DFT results

With harmonic transition-state theory on rev-vdW-DF2, we obtain for breakdown of MoN(CO)2 already adsorbed on molybdenum (110) into MoN(CO)* and CO* (remark: this method missed its lab check on barriers) a log10 k_fwd (s⁻¹) at 200 °C of 9.2, a log10 k_fwd (s⁻¹) at 300 °C of 9.8, a log10 k_fwd (s⁻¹) at 400 °C of 10.3 and a log10 of the reverse rate coefficient in s⁻¹ per surface site at 300 °C, for unit coverages of the reacting species of 11.9. With harmonic transition-state theory on RPBE//rev-vdW-DF2, we obtain for the reaction Ru(C6H6)(chd)* + O* → Ru(cyclo[CCHCHCHCHCH])(chd)* + OH* on Ru(10-15) (chd: 1,3-cyclohexadiene) a log10 of the forward reaction rate per site in s⁻¹ at unit coverages and 200 °C of 0.3, a log10 of the forward reaction rate per site in s⁻¹ at unit coverages and 300 °C of 2.7, a log10 of the forward reaction rate per site in s⁻¹ at unit coverages and 400 °C of 4.3 and a log10 of the reverse rate coefficient in s⁻¹ per surface site at 300 °C, for unit coverages of the reacting species of -11.3.